DFT results

According to PBEsol, 1T-PdTe2 (uniaxial ε_[0001] = -2.25%, ε_⊥ = 0) has an average DOS within approximately ±0.2 eV of the Fermi level of 0.484 states/eV per atom, an average electron speed at the Fermi level of 6.849 10⁵ m/s, a strain energy per atom of 3.317 meV/atom and a σ (uniaxial, tension positive) of -1.970 GPa.